First-principles data

When NaHCl2 [Pnnm] is calculated with r2SCAN meta-GGA, the E_form is -1.34 eV/atom.
When KCdSbCl6 [P312] is calculated with SCAN (remark: doubtful: it includes the strain energy of another functional's geometry), the E_form is -1.41 eV/atom.
When Pt6MgAl [Fm-3m] is calculated with HSE06 hybrid DFT, the E_form is -0.77 eV/atom.
We ran RPA@r²SCAN on AgI3 [R-3m] and found that its E_form is -0.28 eV/atom.
We ran RPA@r²SCAN on ordered Ta1.5Nb0.5W [P4/mmm] and found that its E_form is -0.05 eV/atom.
When TaMoSi2P2 [P4mm] is calculated with BEEF-vdW, the E_form is -0.45 eV/atom.
When ordered Rb0.75Na0.25I2 [Cm] is calculated with r2SCAN meta-GGA, the E_form is -1.25 eV/atom.
When Zr2MoAu [P4/mmm] is calculated with GGA-PBEsol, the E_form is -0.36 eV/atom.
When Ta4Al2CN [P-3m1] is calculated with GGA-PBEsol, the E_form is -0.66 eV/atom.
We ran r2SCAN meta-GGA on BePbSn2Te4 [P2/m] and found that its E_form is -0.13 eV/atom.
We ran r2SCAN meta-GGA on K4CdP2 [R-3m] and found that its E_form is -0.47 eV/atom.
We ran PET-OMat-S (machine-learned potential) on CuRh2 [I4/mmm] and found that its E_form is 0.07 eV/atom.
When In2B4As3N3 [P3m1] is calculated with r²SCAN+SOC, the E_form is -0.10 eV/atom.
When Y3PdIn2Al3 [P-62m] is calculated with DFT-LDA, the E_form is -0.72 eV/atom.
We ran AM05 on Y3GaAlSb5 [R3m] (remark: doubtful: it includes the strain energy of another functional's geometry) and found that its E_form is -0.28 eV/atom.
We ran DFT-LDA on ordered CdS0.8Se0.2 [I-4] and found that its E_form is -0.64 eV/atom.